Simulation summary

C5H5NTe3 [P-1]; rVV10 (remark: without LO-TO splitting); highest optical phonon frequency at Γ 3032 1/cm
LiHfIrSn [F-43m]; HSE06 hybrid DFT (remark: without LO-TO splitting); highest optical phonon frequency at Γ 390 1/cm
Mg2ZrCu [P4/mmm]; SevenNet-l3i5 (machine-learned potential) (remark: without LO-TO splitting); highest optical phonon frequency at Γ 258 1/cm
CsNa2Bi [Fm-3m]; DFT (PBEsol) (remark: without LO-TO splitting); highest optical phonon frequency at Γ 117 1/cm
Au6Al [R-3]; EAM (force field) (remark: doubtful: it relaxed to a cell whose proportions differ from the given one's by over 8%; without LO-TO splitting); highest optical phonon frequency at Γ 201 1/cm
Zr3V3Ir2 [Pmm2]; PET-MAD-S 1.6 (machine-learned potential) (remark: without LO-TO splitting); highest optical phonon frequency at Γ 284 1/cm
LiAgPb2S3 [Cm]; PET-MAD-S 1.6 (machine-learned potential) (remark: without LO-TO splitting); highest optical phonon frequency at Γ 373 1/cm
C18H12N6NiS4 [P-1], at 3 GPa; rVV10 (remark: doubtful: the cell isn't fully relaxed; without LO-TO splitting); highest optical phonon frequency at Γ 3271 1/cm
Be2Hf [P6/mmm], +2.25% uniaxial strain along [11-20]; PET-MAD-S 1.6 (machine-learned potential) (remark: without LO-TO splitting); highest optical phonon frequency at Γ 588 1/cm
TiMo5Al2 [P-4m2]; DFT (PBEsol) (remark: without LO-TO splitting); highest optical phonon frequency at Γ 347 1/cm
YSc2Sb3 [I4/mmm]; PET-OMAD-S (machine-learned potential) (remark: without LO-TO splitting); highest optical phonon frequency at Γ 206 1/cm
MnCo5Ga6 [Immm]; PET-OMat-S (machine-learned potential) (remark: without LO-TO splitting); highest optical phonon frequency at Γ 268 1/cm
Sr2CoB2O6 [C2/m]; PET-OMat-S (machine-learned potential) (remark: without LO-TO splitting); highest optical phonon frequency at Γ 1217 1/cm
TaMo2Si2C5 [P3m1]; SevenNet-l3i5 (machine-learned potential) (remark: without LO-TO splitting); highest optical phonon frequency at Γ 902 1/cm
CaCuAs [P-6m2]; r2SCAN meta-GGA (remark: without LO-TO splitting); highest optical phonon frequency at Γ 233 1/cm
In6AlSb7 [R3m]; PET-OMAD-S (machine-learned potential) (remark: without LO-TO splitting); highest optical phonon frequency at Γ 305 1/cm
GaBP2 [R3m]; vdW-DF3-opt2 (remark: without LO-TO splitting); highest optical phonon frequency at Γ 744 1/cm
YGa4 [P2_1/m]; r2SCAN meta-GGA (remark: without LO-TO splitting); highest optical phonon frequency at Γ 285 1/cm
Bi2O2ClBr, sheet; DFT-LDA (remark: without LO-TO splitting); highest optical phonon frequency at Γ 546 1/cm
MoReGaC [P-3m1]; HSE06 hybrid DFT (remark: without LO-TO splitting); highest optical phonon frequency at Γ 619 1/cm
YRuPd [Imma]; PET-OMat-S (machine-learned potential) (remark: without LO-TO splitting); highest optical phonon frequency at Γ 256 1/cm
BaPbTaNbO6 [F-43m]; DFT (PBEsol) (remark: without LO-TO splitting); highest optical phonon frequency at Γ 739 1/cm
Au2InBi [P4/mmm]; HSE06 hybrid DFT (remark: without LO-TO splitting); highest optical phonon frequency at Γ 109 1/cm
Pt5Al3 [Cmmm]; DFT (PBEsol) (remark: without LO-TO splitting); highest optical phonon frequency at Γ 370 1/cm